DFT results

r2SCAN on r2SCAN+rVV10 geometries gives a Sn atom (in C6H18N3Sn; bonded to 3 N, and to 3 Cu of the surface) of reacted Sn(NMe2)4 (split into C6H18N3Sn (on Cu) and C2H6N (on Cu)) on clean Cu(111) surface (adsorbed at an areal density of 0.67/nm²) (remark: other products may be lower) a ground-state Bader charge of Sn of 1.45 e, a final-state partial charge on Sn from Bader analysis, including the charge of the core hole of 1.52 e and a screening electrons gained by the adsorbate with the core hole (Bader count, which overstates charge transfer) of 0.83.